When rhombohedral BaLa₂Pt [R3m] is calculated with BLYP, the DOS near E_F (about ±0.2 eV) is 1.447 states/eV per atom and the mean Fermi velocity ⟨v_F⟩ is 1.758 10⁵ m/s.

We ran DFT-HSE06 on cubic ZrC and found that its DOS near E_F (about ±0.2 eV) is 0.097 states/eV per atom.